Calculated properties

Crystal & Symmetry & Functional & Elastic stiffness constant C44 [GPa] & Poisson's ratio (Hill) & Speed of sound (longitudinal, polycrystalline) [km/s] & vt (polycrystal) [km/s] & Debye characteristic temperature from elastic data [K] \\
\hline
Rb₂Sn₂PBi & P3m1, trigonal & SevenNet-l3i5 (machine-learned potential) & 7.28 & 0.313 & 2.305 & 1.203 & 120.1 \\
Ta2Ti2BiSb & I4mm & PET-MAD-S 1.6 (machine-learned potential) & 11.75 & 0.387 & 3.420 & 1.466 & 179.4 \\